Simulation summary

| Crystal | System | Theory | Remark | Result |
|---|---|---|---|---|
| amorphous SiO2 with 4.1 OH per nm² | C atom (in C6H16NSi; bonded to 3 H and C; one of 4 alike) of reacted SiH3(NiPr2) (split into C6H16NSi (on O) and H (on Si)), coverage 0.69 per nm² | r2SCAN ΔSCF on r2SCAN+rVV10 geometries | its lab check passed, but had no case like this; one small patch, and a learned potential made the glass; the surface is metastable, as it has a lower form; other products may be lower | core-level C 1s binding energy (from the vacuum level of the adsorbate-free surface, calibrated to one measured line) 290.14 eV |
| bare (0001)-oriented ruthenium surface | C atom (in C8H10O2Ru; bonded to 3 C and Ru; one of 2 alike) of the adsorbed product of the step Ru(dmbd)(CO)3 → Ru(dmbd)(CO)2* + CO* (dmbd = 2,3-dimethylbutadiene), 0.99 nm⁻² coverage | PBEsol ΔSCF on r2SCAN+rVV10 geometries | its lab check passed, but had no case like this; the product may have lower forms; a charge-transfer final state, so the main line may lie higher | core-level C 1s binding energy (from the Fermi level, calibrated to one measured line) 284.70 eV |
| O-covered Mo(110) (0.50 ML, threefold sites, 2×1) | C atom (in C6H6, which has no bond to the surface; bonded to H and 2 C; one of 6 alike) of reacted (benzene)(1,3-cyclohexadiene)ruthenium (split into C6H8Ru (on Mo and O) and C6H6 (with no bond to the surface)), 0.89 nm⁻² coverage | RPBE ΔSCF on r2SCAN+rVV10 geometries | its lab check passed, but had no case like this; other products may be lower; a charge-transfer final state, so the main line may lie higher | core-level C 1s binding energy (from the Fermi level, calibrated to one measured line) 284.19 eV |
| hydroxylated m-HfO2(-111) with terminal and bridging OH coverages of 2.3 and 2.3 nm⁻² | C atom (bonded to H and 2 C; one of 2 alike) of intact adsorbed thiophene, 0.76 nm⁻² coverage | r2SCAN ΔSCF on r2SCAN+rVV10 geometries | its lab check passed, but had no case like this | core-level C 1s binding energy (from the vacuum level of the adsorbate-free surface, calibrated to one measured line) 289.95 eV |
| bare (-111) surface of monoclinic ZrO2 | C atom (bonded to H and 2 C) of intact adsorbed hexafluoroacetylacetone (enol), 0.75 nm⁻² coverage | PBEsol ΔSCF on r2SCAN+rVV10 geometries | its lab check passed, but had no case like this; at best metastable, as a reacted form is lower | core-level C 1s binding energy (from the vacuum level of the adsorbate-free surface, calibrated to one measured line) 289.53 eV |
| Si(100)-2×1 surface saturated with H–Si–Si–OH dimers, all oriented the same way within a row | C atom (in C6H10; bonded to 2 C, and to Si of the surface; one of 2 alike) of reacted 3-hexyne (inserted into a surface Si-Si bond), 0.85 nm⁻² coverage | PBEsol ΔSCF on r2SCAN+rVV10 geometries | other products may be lower | core-level C 1s binding energy (from the vacuum level of the adsorbate-free surface, calibrated to one measured line) 288.28 eV |
| hydroxyl-terminated α-Al2O3(0001) at a bridging OH coverage of 15.3 nm⁻² | C atom (in C8H11O2Si; bonded to H and 2 C; one of 5 alike) of the adsorbed product of the step O-H* + SiPh(OMe)3 → O-SiPh(OMe)2* + MeOH, 0.73 nm⁻² coverage | HSE06 ΔSCF on r2SCAN+rVV10 geometries | its lab check passed, but had no case like this; the product may have lower forms | core-level C 1s binding energy (from the vacuum level of the adsorbate-free surface, calibrated to one measured line) 289.41 eV |
| bare (111)-oriented iridium surface | C atom (bonded to 3 H and Si; one of 2 alike) of intact adsorbed SiMe2(NMe2)2, 0.98 nm⁻² coverage | PBEsol ΔSCF on r2SCAN+rVV10 geometries | its lab check passed, but had no case like this; the hole is probably overscreened in this small cell | core-level C 1s binding energy (from the Fermi level, calibrated to one measured line) 284.32 eV |